{"formula": "adsorbate-free TiN(100) paired with non-crystalline SiO2 bearing 4.1 OH per square nanometre", "case": "initial uptake of bis(cyclopentadienyl)dihydridomolybdenum after the inhibitor acetylacetone (enol) (100 Pa; a layer with a one-molecule gap in each cell wherever it stays), precursor at 10 Pa", "xc": "transition-state theory on r2SCAN+rVV10 (no better than guessing on published processes)", "remark": "this method missed its lab check on sticking probabilities; first steps on ideal surfaces, not a film's selectivity; one patch of a glass that a learned potential made; the limits are for a further step that takes 1 s or no time; the slab has a lower form; this approach missed its lab check on selectivity; uptake on SiO2 may be too high; uptake on TiN(100) may be too low", "lower limit of log10 of the uptake rate on TiN(100) over that on SiO2 (150 °C)": -44.5, "lower limit of log10 of the uptake rate on TiN(100) over that on SiO2 (250 °C)": -32.2, "lower limit of log10 of the uptake rate on TiN(100) over that on SiO2 (350 °C)": -25.3, "upper limit of log10 of the uptake rate on TiN(100) over that on SiO2 (150 °C)": -26.7, "upper limit of log10 of the uptake rate on TiN(100) over that on SiO2 (250 °C)": -21.6, "upper limit of log10 of the uptake rate on TiN(100) over that on SiO2 (350 °C)": -18.2}